r²SCAN predicts that rhenium on the gallium site (Re_Ga) in GaN (gallium nitride) (charge +4) (remark: such values missed their lab check) has an initial-state N 1s binding-energy shift from the perfect crystal (mean over 3 atoms 1.8 Å from the defect's centre, the lower in value of 2 sorts there) of 3.19 eV, an initial-state N 1s binding-energy shift from the perfect crystal (one atom 1.8 Å from the defect's centre, the higher in value of 2 sorts there) of 3.31 eV and an initial-state N 1s binding-energy shift from the perfect crystal (one atom 3.2 Å from the defect's centre) of 1.64 eV.
LAK on r²SCAN geometries gives an H atom (neighbours Zn at 1.69 Å (which has 3 O), Zn at 1.81 Å (4 O); nearest O at 2.52 and 2.56 Å) at an O vacancy holding two H (charge 0; as two H on metals; the missing O was bonded to 1 In and 3 Zn; nearest metals In at 2.0 Å, Zn at 2.1 Å, Zn at 2.1 Å, Zn at 2.3 Å and In at 3.3 Å) in amorphous indium zinc oxide with an atomic In:Zn ratio of 1:3 (remark: such values missed their lab check, which had only other elements; a learned potential made the glass; the sign means little, as η is near 1) a quadrupole coupling C_Q of ²H of -0.031 MHz and a field-gradient asymmetry η of 0.96.
optB88-vdW on rev-vdW-DF2 geometries gives an ordered monolayer of the carboxylic acid C3H6O2 (R-COOH → RCOO* + ½ H2, R = ethyl) on bare W(110) (3.54 molecules per nm², 1 per cell) (remark: this kind of calculation missed its lab check; such changes were mostly too negative; noisy by about 0.05 eV; a carboxylate has bent over, and binds through its carbon too) a change in work function on coating of -1.04 eV.
HSE gives F on O's site next to Ti on Hf's site in HfSiO4 in I41/amd (charge -1, spin 1, about Cs symmetry, nucleus: Si with 4 O at 1.60 to 1.63 Å, 3.51 Å from the atom with the most spin) a net spin on the atom (in its Voronoi cell) of 0.005 electrons, a net s spin on the atom (in its PAW sphere) of 0.001 electrons, a net p spin on the atom (in its PAW sphere) of 0.002 electrons and a net d spin on the atom (in its PAW sphere) of 0.001 electrons.
optB88-vdW//rev-vdW-DF2 gives the reaction (CH3)2NNH2* → CH3N(CH2)NH2* + H* on Rh(111) precovered with 9.9 F per nm² (1.01 nm² cell) (remark: the same calculation in rev-vdW-DF2 missed its lab check on clean surfaces' barriers) an activation barrier from the adsorbed reactant of 0.43 eV and an energy of the transition state less that on the clean surface, both relative to the gas of -1.86 eV.
HSE06-D3(BJ)//r²SCAN+rVV10 predicts that the ligand transfer F* + SnCl4 → Cl* + SnFCl3, which hands Cl to a top In atom (originally bonded to 3 O and 3 F) on fluorinated (111) surface of cubic bixbyite In2O3, 3.4 F atoms/nm² (1.78 nm² cell) (remark: r2SCAN+rVV10 missed its lab check on barriers; a higher saddle may lie on the way; the barrier may be largely the molecule's release from another site) has a transition-state energy (relative to the separated reactants) of -0.77 eV and a reverse barrier (from the adsorbed products) of 0.81 eV.
r²SCAN predicts that F at a vacancy of Cu near Cu on Al's site in monoclinic Cu-Al compound CuAl in C2/m (replacing one 4i Al atom whose nearest neighbor is Cu at 2.43 Å, cell with β = 125°) has a distance from the F defect atom to the nearest Cu site of the perfect lattice of 1.50 Å.
r²SCAN on r²SCAN+rVV10 geometries gives the reaction Ta-N + HBr → Ta-Br + H-N of one molecule with one Ta-N bond in Ta3N5 in the amorphous state (at one 2.12 Å bond picked as typical, with the attacked Ta bonded to 6 N, and the leaving N to 4 Ta at angles of 88°, 99° and 171° to the bond) (remark: barely checked against measurements; a learned potential made the glass; other bonds change too; probably about 0.2 eV too low, to judge by coupled cluster on molecules; the search is unsure in glasses with a metal; leaves out any barrier to the bond's final parting) a transition-state energy (relative to the free gas and the empty glass) of 4.62 eV and an activation barrier (from the molecule's lowest state beside the bond) of 0.27 eV.
RPBE on rescaled r²SCAN geometries predicts that a free-standing 1.1 nm thick (100) film of AuAl2 in Fm-3m (7 atomic layers, both faces Al-terminated, 300 K, current along [001]) (remark: not checked against measurements) has a ballistic conductance per width of 11.4 G₀/nm, a ballistic conductance per cross-sectional area of 0.794 ×10¹⁵ S/m², a ratio to the bulk's ballistic conductance per area of 1.09 and a ratio to the bulk's conductivity (at the same constant relaxation time) of 0.909.
PBE0-D3(BJ)/SMD//B3LYP-D4 predicts that OH⁻ attack on a Zn(OH)(H2O)2-TeH cluster representing ZnTe with Zn–Te bond rupture in aqueous medium (3 further explicit waters, etchant at 1 mol/L, hydrolysis) (remark: this method missed its lab check; includes the metal's uptake of water; the metal may hold too few waters) has a Gibbs energy of the reactant complex relative to the separated reactants (25 °C) of -31.3 kJ/mol, a Gibbs energy of the transition state relative to the separated reactants (Zn-O forms and Zn-Te breaks, 25 °C) of 13.1 kJ/mol and a Gibbs energy of the product complex relative to the separated reactants (25 °C) of 1.2 kJ/mol.
PBE0-D3(BJ)/SMD//B3LYP-D4 predicts that the cleavage of the In–P bond by HF in water for the In(OH)2(H2O)-PH2 cluster model of InP (2 further explicit waters, etchant at 1 mol/L, a path on which the metal first binds the new group) (remark: this method missed its lab check; the metal has fewer neighbors than in many solids, so may react far more easily than its film; the metal may hold too few waters; ωB97M-V's barriers on metals are below measured ones) has a Gibbs energy barrier at 25 °C (largest rise from the reactants or any minimum reached first, even off the path) of 95.4 kJ/mol and a log10 of the Eyring rate per bond in s⁻¹ (25 °C, 1 mol/L of etchant) of -3.9.
r²SCAN gives a Zn atom (bonded to 4 O; 3.84 Å from the defect) at an O vacancy (charge +2; the missing O was bonded to 1 Ga and 2 Zn; nearest metals Zn at 2.3 Å, Zn at 2.4 Å, Zn at 2.9 Å, Ga at 3.0 Å and Ga at 3.1 Å) in amorphous In-Ga-Zn oxide (In:Ga:Zn = 1:3:6) (remark: such values missed their lab check; a learned potential made the glass; includes a lasting rearrangement of the glass) a quadrupole coupling C_Q of ⁶⁷Zn of 30.0 MHz and a field-gradient asymmetry η of 0.89.
r²SCAN+rVV10 predicts that the reaction O-H* + O-SnMe3* → (O)2SnMe2* + CH4 (later ligand exchange; following O-H* + SnMe4 → O-SnMe3* + CH4; the grafted Sn is bonded to one O of the surface) on amorphous SiO2 with 4.1 × 10¹⁴ OH groups/cm² (1.45 nm² cell) (remark: one patch of a glass that a learned potential made) has a H-C distance at the transition state (a bond that the reaction forms) of 1.48 Å, a Sn-O distance at the transition state (a bond that the reaction forms) of 2.22 Å, a O-H distance at the transition state (a bond that the reaction breaks) of 1.15 Å, a Sn-C distance at the transition state (a bond that the reaction breaks) of 2.42 Å and a lower bound on the transition state's imaginary frequency of 1097 cm-1.
r²SCAN-D4/SMD//B3LYP-D4 predicts that the aqueous cleavage of the Ge-F bond of Ge(OH)3-F by F⁻ (3 further explicit waters, etchant at 1 mol/L, associative path) (remark: this method missed its lab check) has a Gibbs energy barrier at 25 °C (largest rise from the reactants or any minimum reached first) of 31.0 kJ/mol and a log10 of the Eyring rate per bond in s⁻¹ (25 °C, 1 mol/L of etchant) of 7.4.
r²SCAN on HSE06 geometries predicts that magnesium on the aluminum site adjacent to carbon on the nitrogen site (Mg_Al–C_N) in AlN (aluminum nitride) (charge -1, spin 1/2, about C3v symmetry, nucleus: Mg with 3 N at 2.01 to 2.02 Å and 1 C at 2.16 Å, part of the defect, 2.16 Å from the atom with the most spin) (remark: the isotropic part lacks core polarization) has an isotropic ²⁵Mg hyperfine coupling a of -12.6 MHz and an axial ²⁵Mg hyperfine coupling b (A∥ = a + 2b) of -3.83 MHz.
HISS predicts that interstitial H near the SiO2/Si(110) interface (0.3 Å into the Si from interface 1, bonded to 1 Si at charge +1, bonded to 1 Si at charge -1) (remark: one site in one model; one charge is only metastable; its rebonding leaves an atom further out short of a bond; the same calculation in HSE06 missed its lab check) has a transition level above valence band of Si (+1/0) of 1.49 eV.
HSE06-D3(BJ)//r²SCAN+rVV10 predicts that the reaction Si-H* + Al(OiPr)3 → Si-Al(OiPr)2* + iPrOH (ligand exchange on a hydrogen-ended surface) on Si(100)-(2×1), with one H on each dimer atom (1.18 nm² cell) (remark: not checked against measurements) has an adsorption energy before reaction (negative if bound) of -0.90 eV, a reaction energy (from the separated reactants to the separated products) of 0.27 eV, a reaction energy (from the separated reactants to the adsorbed products, before desorption) of -0.94 eV and a desorption energy of the gaseous product of 1.21 eV.
RPA@PBEsol//r²SCAN+rVV10 predicts that a 4-atom Zn cluster on monolayer MoS2 (unreacted with the surface) (remark: not checked against measurements; its convergence wasn't tested) has an energy of the heaped or upright form less the flat-lying form of -0.04 eV.
r²SCAN+rVV10 + transition-state theory with a kT/h prefactor gives an O dangling bond (backed by one Si) near the interface of SiO2 on Si0.5Ge0.5(001) strained to Si (5.3 Å into the amorphous SiO2 from interface 1, total charge 0, reaction: O-H + H′2 → O-H′ + HH′) (remark: one path at one site in one model; the products have a lower arrangement; the same calculation in HSE06 missed its lab check) a log10 of the zero-point-corrected reverse rate per second (at 125 °C) of -22.1 and a log10 of the zero-point-corrected reverse rate per second (at 400 °C) of -7.6.
r²SCAN-D4/SMD//B3LYP-D4 predicts that H3PO4 etching of the Si–O bond of Si(CH3)2–O in the cyclic cluster Si(CH3)2O(SiH2O)2 modelling a low-k organosilicate, in aqueous solution (3 further explicit waters, etchant at 1 mol/L, an alternative to the lowest path found, associative path) (remark: this method missed its lab check) has a Gibbs energy barrier at 25 °C (largest rise from the reactants or any minimum reached first) of 101.8 kJ/mol.
PBEsol on r²SCAN geometries gives vacancy-assisted palladium migration in cubic ZrC (zirconium carbide) in Fm-3m (on C's site, paired with a vacancy of C) (remark: not checked against measurements; activation energies built on it missed their lab check) a migration barrier (in all three dimensions) of 3.05 eV and a top of the highest hop in which the guest moves (above the lowest guest-vacancy pair) of 1.61 eV.
LC-ωPBE-D3(BJ)/SMD//B3LYP-D4 gives the aqueous cleavage of the Si-Ge bond of Si(OH)F2-GeH3 (a cluster model of SiGe) by OH⁻ (3 further explicit waters, etchant at 1 mol/L, associative path) (remark: this method missed its lab check; the change with temperature is unreliable; ωB97M-V's barriers for Ge and SiGe are far above those from measured etch rates) a log10 of the Eyring rate per bond in s⁻¹ (80 °C, 1 mol/L of etchant) of 5.6.
PBEsol ΔSCF on HSE06 geometries gives a Zr atom (bonded to 6 O at 1.94 to 2.37 Å; 2.1 Å from the defect's centre; 0.4 Å into the amorphous ZrO2 from the interface) at an O vacancy (charge +2; 0.5 Å into the amorphous Al2O3 from the interface) in a stack of a-ZrO2 on a-Al2O3 (remark: atoms' shifts narrowly missed their lab check; one small model of the interface; includes a wider rearrangement of the stack) a final-state (screening) part of the Zr 3d shift (relative to the same atom without the defect) of -0.06 eV.
G0W0@ωB97X-D3(BJ)//ωB97X-D3(BJ) gives gaseous CF3NF2 (name: pentafluoromethylamine) a binding energy of occupied level 7 (counted from the highest, with levels of like energy grouped) of 19.3 eV.
DD-PBE0 on HSE06 geometries gives Mg on Hf's site next to N on O's site in monoclinic HfO2 in P21/c (charge 0, spin 1/2, on the O site with 3 Hf at a mean 2.08 Å, about C1 symmetry, nucleus: Mg with 6 O at 2.01 to 2.29 Å and 1 N at 2.37 Å, part of the defect, 2.37 Å from the atom with the most spin) a quadrupole coupling eQVzz/h of ²⁵Mg of 5.61 MHz and a net spin on the atom (in its Voronoi cell) of 0.012 electrons.
RPBE predicts that Ru at the Σ5 [001] symmetric tilt grain boundary with (310) boundary plane in fcc Ir (1.07 solute atoms per nm²) (remark: the same calculation in r2SCAN missed its lab check) has a segregation energy from its most stable site in bulk Ir (negative if bound) (most stable site) of -0.06 eV.
r²SCAN + one-dimensional multiphonon theory with HSE06 coupling gives a zinc vacancy adjacent to nitrogen on the oxygen site (V_Zn–N_O) in ZnO (zinc oxide) (net spin 2 μB at charge -1 and 1 μB at charge -2) (remark: one charge is never the lowest (negative U); such values missed their lab check badly, and real capture can be far faster) a direct multiphonon capture cross-section at 300 K (electron capture at charge -1) of 1.3e-18 cm².
ωB97X-D3(BJ) predicts that the reactant complex of the gas-phase protolysis Rh(hfac)(CO)2 + N2H4 → Rh(NH2NH)(CO)2 + Hhfac (singlet; Hhfac: hexafluoroacetylacetone (enol), hfac: hexafluoroacetylacetonate) has a Rh-O distance (bond that the reaction breaks) of 2.08 Å, a Rh-O Mayer bond order (bond that the reaction breaks) of 0.40, a H-N distance (bond that the reaction breaks) of 1.02 Å, a H-N Mayer bond order (bond that the reaction breaks) of 0.99, a Rh-N distance (bond that the reaction forms) of 2.12 Å and a Rh-N Mayer bond order (bond that the reaction forms) of 0.48.
DD-PBE0 on HSE06 geometries gives palladium on the silicon site (Pd_Si) in beta-silicon nitride in P63/m (charge -3, spin 1/2, about C1 symmetry, nucleus: N with 2 Si at 1.63 to 1.65 Å and 1 Pd at 2.01 Å, 2.01 Å from the atom with the most spin) an isotropic ¹⁴N hyperfine coupling a of 7.63 MHz, an axial ¹⁴N hyperfine coupling b (A∥ = a + 2b) of 2.13 MHz, a quadrupole coupling eQVzz/h of ¹⁴N of -1.61 MHz and a net spin on the atom (in its Voronoi cell) of 0.043 electrons.
HSE06 on r²SCAN geometries predicts that an O atom (bonded to 3 In and 1 Zn; 3.17 Å from the defect) at interstitial H (charge +1; as a hydroxyl; nearest metals In at 2.6 Å, Zn at 2.6 Å, In at 2.7 Å, In at 2.7 Å and In at 3.0 Å) in amorphous indium zinc oxide with an atomic In:Zn ratio of 2:1 (remark: such values missed their lab check; a learned potential made the glass; includes a lasting rearrangement of the glass) has a quadrupole coupling C_Q of ¹⁷O of 2.59 MHz.
r²SCAN gives CdS in F-43m (in shear on (111) along [1-10], other stresses relaxed) a volume change (at 38.5% shear strain) of -8.0 %.
HSE06+D3(BJ)//r²SCAN+rVV10 gives a 6-atom Sn cluster on monolayer MoSe2 (unreacted with the surface) (remark: the same calculation in r2SCAN+rVV10 missed its lab check) an energy of the heaped or upright form less the flat-lying form of -0.85 eV.